| formula | space group | method | result |
|---|---|---|---|
| FeCoLi3O5 | C2/m | r2SCAN+U | magnetization M 0.00 μB per atom |
| AgCNH2S2 | I-42d | r²SCAN | magnitude of e²qQ/h at the N site 2.74 MHz; highest nuclear quadrupole resonance frequency of nitrogen 2.35 MHz; EFG Vzz (H) 3.26 ×10²¹ V/m²; ηQ(H) 0.16; magnitude of e²qQ/h at the H site 0.225 MHz; highest nuclear quadrupole resonance frequency of hydrogen 0.178 MHz |
| Nb2S9 | P-1 | r2SCAN+rVV10 shifted to the HSE06 gap | 589 nm refractive index for polarization 36° off the c-axis 2.76; RI at 589 nm (vibration direction 45° from b) 2.99; refractive index at 589 nm in a direction 41° from the a axis 3.65 |
| PtZnBa3O6 | R-3c | r²SCAN | in-plane electron effective mass m*ab 7.5 mₑ; electron effective mass along the c axis 6.9 mₑ |
| VGa2AgO6 | C2/c | r²SCAN | mh* (14° from c*) 6.5 mₑ; hole eff. mass (14° from a) 13 mₑ; b-axis hole effective mass 32 mₑ |
| Au5Cu5Ca2 | Pmmm | r²SCAN | ρ × λ (worst axis) 16.6 ×10⁻¹⁶ Ω m² |
| LiAsF6 | R-3 | r²SCAN | electron density-of-states effective mass 1.2 mₑ; conduction band effective density of states Nc at 300 K 3.3e+19 per cm³; effective mass of holes 26 mₑ; density-of-states mass md* for holes 48 mₑ; VB effective density of states at 300 K 8.4e+21 per cm³; E(VB) − E(VB−1) 0.00 eV |
| Mn3Na2Cl8 | R-3m | r2SCAN+U shifted to the HSE06 gap | RI (long-wavelength limit) 1.70; electronic contribution to the dielectric constant 2.90; refractive index at 589 nm 1.73; birefringence in the long-wavelength limit 0.015; birefringence at a wavelength of 589 nm 0.016; Abbe number (νd) 42 |
| Mn2Ti4Ge5 | Ibam | r²SCAN | formation energy -0.54 eV per atom |
| SnEu2LaN | P4/mmm | r2SCAN+rVV10 | optical reflectivity R at 450 nm 39 %; optical reflectivity R at 550 nm 38 %; optical reflectivity R at 633 nm 41 %; optical reflectivity R at 650 nm 41 % |
| C10H26O6P2Sn | P-1 | r2SCAN+rVV10 | ⟨V_Bader⟩(Sn) 12.5 Å³; ⟨V_Bader⟩(H) 7.2 Å³; ⟨V_Bader⟩(C) 9.3 Å³; ⟨V_Bader⟩(P) 3.7 Å³; ⟨V_Bader⟩(O) 16.1 Å³ |
| IrNbTa6 | Cmmm | r²SCAN | CIELAB lightness L* 82; CIELAB a* 0.00; b* 3; CIELAB chroma C* 3 |